DFT results

Compound	Case	Method	Remark	Result
bare Cu(111)	ordered monolayer of the carboxylic acid C13H26O2 (R-COOH → RCOO* + ½ H2, R = dodecyl), 5.21 molecules per nm², 2 per cell	rev-vdW-DF2	this kind of calculation missed its lab check; such changes were mostly too negative	ΔΦ -1.05 eV
bare (0001) surface of α-Al2O3	ordered monolayer of the thiol C12H26S (R-SH → RS* + H*, R = dodecyl, H* on a surface anion), 2.56 molecules/nm², 1 per cell	BEEF-vdW on rev-vdW-DF2 geometries	this kind of calculation missed its lab check; such changes were mostly too negative	work function change upon coating (vacuum level shift, no band bending) 1.08 eV